Computed values

Q: What does r2SCAN meta-GGA give for the (10-12) V5Si3N surface (P6_3/mcm, no. 193)?
A: The surface energy σ is 2.4 J m-2.

Q: What does r2SCAN meta-GGA give for the (11-22) Hf5Sn2 surface (P-3m1, no. 164)?
A: The surface energy σ is 1.7 J m-2.

Q: What does r2SCAN meta-GGA give for the (2 1 -2) Y2Bi2O7 surface (P2_1, no. 4) (remark: may be polar)?
A: The surface energy σ is 0.8 J m-2.

Task: estimate the r2SCAN meta-GGA result for the (0 1 0) AlSn15O32 surface (Fmmm, no. 69).
Answer: surface energy σ 1.3 J m-2